Computed values

FePt2 intermetallic (P-62m), (10-10) facet, t_film = 12.7 Å
functional: PBEsol
work function φ: 5.2 eV

strontium gold silicide (SrAu6Si) (R-3m), (10-10) facet, t_film = 5.8 Å
functional: PBEsol
work function φ: 4.4 eV

lanthanum gallium antimonide (La6GaSb2), thin film exposing the (10-10) face, film thickness ~15 Å, plane indexed on the ordered lattice, Lu replacing the outermost La atoms
functional: HSE06
work function φ: 3.0 eV

WMo2Se4Te2, As_Se center (site 2 of 4) in a sheet, on 1 of 12 sublattice sites
functional: r²SCAN
remark: doubtful
work function φ: 5.7 eV

YNi2Cu4 intermetallic, thin film exposing the (101) face, with a thickness of about 8 Å, orientation given in the ordered crystal's own axes
functional: r²SCAN
work function φ: 4.6 eV

Ni2InGa2 intermetallic, thin film exposing the (10-10) face, film thickness ~11 Å, plane indexed on the ordered lattice, Zn replacing the outermost Ga atoms
functional: r²SCAN
work function φ: 4.6 eV

Cu2Zn3 intermetallic (Fdd2), (1 0 0) facet, t_film = 6.5 Å
functional: BEEF-vdW
remark: doubtful: the cells may differ in a second way, such as a distortion that only some of them made, so their differences needn't come from the stated change
work function φ: 4.8 eV

HfPt2Au (P4/mmm), (110) surface, 12.2 Å film
functional: r²SCAN
work function φ: 4.8 eV

Y4PdNi intermetallic (C2/c), (0 0 1) facet, t_film = 5.1 Å
functional: GAM
work function φ: 2.9 eV

barium yttrium platinum phosphide (BaYPt2P2) (P-3m1), (11-20) facet, t_film = 6.2 Å
functional: HSE12s
work function φ: 3.8 eV

silver tungsten selenide (Ag2WSe4), Nb_W center in a sheet, on 1 of 4 sublattice sites
functional: BEEF-vdW
work function φ: 5.7 eV

palladium gallium oxide (PdGaO2) (R-3m), (11-20) facet, t_film = 8.8 Å
functional: vdW-DF3-opt2
work function φ: 5.0 eV

ordered Mg2In2.5Ga0.5, thin film exposing the (001) face, film thickness ~14 Å, plane indexed on the ordered lattice, Hg replacing the outermost In atoms
functional: r²SCAN
work function φ: 3.9 eV

Ir2Sn3 intermetallic (C2/c), (1 1 0) facet, t_film = 10.3 Å
functional: HSE06
work function φ: 4.5 eV

MoCo3 intermetallic (Pmmn), (1 0 0) facet, t_film = 4.0 Å
functional: optPBE-vdW
work function φ: 5.1 eV

yttrium zirconium nitride (YZrN2) (P4/mmm), (1 1 0) facet, t_film = 9.4 Å
functional: r²SCAN
remark: doubtful
work function φ: 1.7 eV

Ag2CuIn4 intermetallic (C2/m), (0 0 1) facet, t_film = 16.2 Å
functional: LDA
work function φ: 4.4 eV

WCr8 intermetallic (I4/mmm), (1 1 0) facet, t_film = 12.1 Å
functional: PBEsol
work function φ: 4.9 eV

CaRhBi (Pnma), (010) surface, 7.0 Å film
functional: r²SCAN
work function φ: 3.7 eV

TaNbNi (Fddd), (100) surface, 7.5 Å film
functional: HSE06
work function φ: 4.3 eV

CoNi4 (I4/m), (001) surface, 6.9 Å film
functional: mBEEF
work function φ: 4.8 eV

MgSc3Fe2 intermetallic (P4/mmm), (1 1 0) facet, t_film = 11.0 Å
functional: PBEsol
work function φ: 3.7 eV

scandium nickel silicide (Sc2Ni2Si) (Immm), (1 0 0) facet, t_film = 7.8 Å
functional: HSE06
work function φ: 3.9 eV

barium lanthanum nickel arsenide (BaLaNi2As2) (P-3m1), (11-20) facet, t_film = 8.2 Å
functional: HSE06
work function φ: 3.5 eV

IrCo2 (P-6m2), (11-20) surface, 3.9 Å film
functional: r²SCAN
remark: not the ground state; doubtful
work function φ: 4.7 eV

calcium copper gallium germanide (CaCu2GaGe) (Imm2), (1 0 0) facet, t_film = 12.0 Å
functional: HSE03
work function φ: 3.4 eV

Y5GeTe4, (001) film, about 9 Å thick, with La for the outermost Y
functional: PBEsol
work function φ: 2.8 eV

calcium nickel germanide (Ca2Ni2Ge) (C2/c), (1 0 0) facet, t_film = 8.9 Å
functional: r²SCAN+rVV10
work function φ: 2.9 eV

NbPd2, (110) film, about 9 Å thick, with Ti for the outermost Nb
functional: r²SCAN
work function φ: 4.5 eV

Ir2CoZn intermetallic, thin film exposing the (100) face, ~9 Å thick
functional: PBEsol
remark: doubtful
work function φ: 5.2 eV

zirconium tungsten cobalt silicide (ZrWCoSi2) (I-4m2), (1 0 0) facet, t_film = 7.5 Å
functional: HISS
remark: doubtful
work function φ: 4.4 eV

Ba4SrAu (P21/m), (010) surface, 12.5 Å film
functional: PBEsol
work function φ: 2.4 eV